## monoclinic BrGaHgSe2 [P2/m]
DFT (PBEsol) results
mean bond length between the Hg site and its 6 nearest neighbours: 2.874 Å

## monoclinic Hg8SSe3Te4 [C2/m]
DFT (PBEsol) results
mean bond length between the Hg site and its 6 nearest neighbours: 2.910 Å

## monoclinic HgO7Zn6 [C2/m]
DFT (PBE) results
mean bond length between the Hg site and its 6 nearest neighbours: 2.472 Å